Computed values

## pseudomorphic Ni/W(110)
r2SCAN+rVV10 results
remark: this method missed its lab check on wetting
incremental formation energy per atom of layer 1 vs. unstrained bulk metal (negative values indicate wetting): -0.32 eV
energy cost per atom of growing monolayer 2 from strain-free bulk metal: 0.42 eV
energy cost per atom of growing monolayer 3 from strain-free bulk metal: 0.41 eV
change in surface energy on adding the first monolayer, relative to the bulk metal: -0.72 J/m²
energy released per atom on forming the first monolayer from free gas-phase atoms (positive if exothermic): 5.17 eV
energy per atom to bury the first monolayer beneath the top substrate layer: 0.97 eV

## pseudomorphic Au on Re(0001)
DFT (PBEsol) results
remark: the same calculation in r2SCAN+rVV10 missed its lab check on wetting
incremental formation energy per atom of layer 1 vs. unstrained bulk metal (negative values indicate wetting): -0.48 eV
energy cost per atom of growing monolayer 2 from strain-free bulk metal: -0.03 eV
energy cost per atom of growing monolayer 3 from strain-free bulk metal: 0.02 eV
change in surface energy on adding the first monolayer, relative to the bulk metal: -1.18 J/m²
energy released per atom on forming the first monolayer from free gas-phase atoms (positive if exothermic): 4.22 eV
energy per atom to bury the first monolayer beneath the top substrate layer: 1.61 eV

## pseudomorphic Os/Ir(100)
RPBE results
remark: the same calculation in r2SCAN+rVV10 missed its lab check on wetting
incremental formation energy per atom of layer 1 vs. unstrained bulk metal (negative values indicate wetting): 0.57 eV
energy cost per atom of growing monolayer 2 from strain-free bulk metal: 0.01 eV
energy cost per atom of growing monolayer 3 from strain-free bulk metal: 0.17 eV
change in surface energy on adding the first monolayer, relative to the bulk metal: 1.20 J/m²
energy released per atom on forming the first monolayer from free gas-phase atoms (positive if exothermic): 7.03 eV
energy per atom to bury the first monolayer beneath the top substrate layer: -0.65 eV

## pseudomorphic Zn/Nb(110)
RPBE results
remark: the same calculation in r2SCAN+rVV10 missed its lab check on wetting
incremental formation energy per atom of layer 1 vs. unstrained bulk metal (negative values indicate wetting): -0.51 eV
energy cost per atom of growing monolayer 2 from strain-free bulk metal: -0.01 eV
energy cost per atom of growing monolayer 3 from strain-free bulk metal: 0.02 eV
change in surface energy on adding the first monolayer, relative to the bulk metal: -1.04 J/m²
energy released per atom on forming the first monolayer from free gas-phase atoms (positive if exothermic): 1.25 eV
energy per atom to bury the first monolayer beneath the top substrate layer: 0.92 eV

## pseudomorphic Ti/Zr(0001)
r2SCAN+rVV10 results
remark: this method missed its lab check on wetting; the slab's magnetism may be an artefact
incremental formation energy per atom of layer 1 vs. unstrained bulk metal (negative values indicate wetting): 0.26 eV
energy cost per atom of growing monolayer 2 from strain-free bulk metal: 0.16 eV
energy cost per atom of growing monolayer 3 from strain-free bulk metal: 0.18 eV
change in surface energy on adding the first monolayer, relative to the bulk metal: 0.46 J/m²
energy released per atom on forming the first monolayer from free gas-phase atoms (positive if exothermic): 4.62 eV
energy per atom to bury the first monolayer beneath the top substrate layer: -0.07 eV

## pseudomorphic Fe/Os(0001)
RPBE results
remark: the same calculation in r2SCAN+rVV10 missed its lab check on wetting
incremental formation energy per atom of layer 1 vs. unstrained bulk metal (negative values indicate wetting): 0.03 eV
energy cost per atom of growing monolayer 2 from strain-free bulk metal: -0.01 eV
energy cost per atom of growing monolayer 3 from strain-free bulk metal: 0.17 eV
change in surface energy on adding the first monolayer, relative to the bulk metal: 0.07 J/m²
energy released per atom on forming the first monolayer from free gas-phase atoms (positive if exothermic): 4.24 eV
energy per atom to bury the first monolayer beneath the top substrate layer: 0.24 eV

## pseudomorphic Mo/Ta(100)
r2SCAN+rVV10 results
remark: this method missed its lab check on wetting
incremental formation energy per atom of layer 1 vs. unstrained bulk metal (negative values indicate wetting): 0.18 eV
energy cost per atom of growing monolayer 2 from strain-free bulk metal: 0.10 eV
energy cost per atom of growing monolayer 3 from strain-free bulk metal: 0.21 eV
change in surface energy on adding the first monolayer, relative to the bulk metal: 0.27 J/m²
energy released per atom on forming the first monolayer from free gas-phase atoms (positive if exothermic): 5.81 eV
energy per atom to bury the first monolayer beneath the top substrate layer: -0.47 eV

## pseudomorphic Fe/Pt(110)
r2SCAN+rVV10 results
remark: this method missed its lab check on wetting; the slab's magnetism may be an artefact
incremental formation energy per atom of layer 1 vs. unstrained bulk metal (negative values indicate wetting): -0.84 eV
energy cost per atom of growing monolayer 2 from strain-free bulk metal: 0.62 eV
energy cost per atom of growing monolayer 3 from strain-free bulk metal: -0.11 eV
change in surface energy on adding the first monolayer, relative to the bulk metal: -1.24 J/m²
energy released per atom on forming the first monolayer from free gas-phase atoms (positive if exothermic): 5.72 eV
energy per atom to bury the first monolayer beneath the top substrate layer: 0.03 eV